Simulation summary

According to SevenNet-l3i5 (machine-learned potential), CaBiF6 [P-3] (remark: doubtful) has an isotropic aggregate V_S of 2.227 km/s and a Debye temperature from elastic wave velocities of 260.8 K.
At the r2SCAN+D3(BJ)-ATM level, AgBiS [P1] shows a volume per atom of 25.8 Å^3/atom.